* clean Ge(100)-p(2×2) surface with asymmetric dimers, I atom (bonded to Hf) of intact adsorbed HfI4, adsorption density 0.78 nm⁻²: r2SCAN ΔSCF on r2SCAN+rVV10 geometries (remark: not checked against measurements) initial-state contribution to the iodine 3d5/2 chemical shift from iodine bonded to hafnium in HfI4 vapour -0.04 eV